First-principles data

r²SCAN run on CsAuSiH6 [P1] finished: Vzz(Cs) = 2.12 ×10²¹ V/m², electric field gradient asymmetry η at the cesium nucleus = 0.46, Cs quadrupolar coupling constant CQ (absolute value) = 0.176 MHz, highest NQR transition frequency for Cs = 0.037 MHz, Vzz(Si) = -0.55 ×10²¹ V/m², electric field gradient asymmetry η at the silicon nucleus = 0.87
r²SCAN run on LiCaP3O9 [P-1] finished: average Bader volume of Li = 3.4 Å³, average Bader volume of Ca = 11.9 Å³, average Bader volume of P = 2.8 Å³, average Bader volume of O = 15.8 Å³
r2SCAN+rVV10 run on C10H10N4OS [P-1] finished: elastic stiffness C24 = 4.3 GPa, elastic stiffness C25 = -5.4 GPa, elastic stiffness C26 = -15.4 GPa, elastic stiffness C34 = 5.5 GPa, elastic stiffness C35 = 4.3 GPa, elastic stiffness C36 = 1.6 GPa
r²SCAN run on Y4CuC2S [P-6m2] finished: distance between the nearest yttrium and carbon atoms = 2.51 Å, distance between the nearest yttrium and sulfur atoms = 2.84 Å, distance between the nearest yttrium and copper atoms = 2.94 Å